First-principles data

| Formula | Symmetry | Case | Theory | Remark | Highest-frequency Γ mode without LO–TO splitting [cm-1] |
|---|---|---|---|---|---|
| ordered In0.25Ga0.25Al0.5Sb0.5As0.5 | Cm | +2.4% uniaxial deformation along [010] | DFT-HSE06 | without LO-TO splitting | 339 |
| ScTeBr | C2/m | - | DFT (LDA) | without LO-TO splitting | 297 |
| FePt5 | Cmmm | - | DFT-r2SCAN | without LO-TO splitting | 200 |
| CaScP | P4/nmm | - | DFT-PBEsol | without LO-TO splitting | 285 |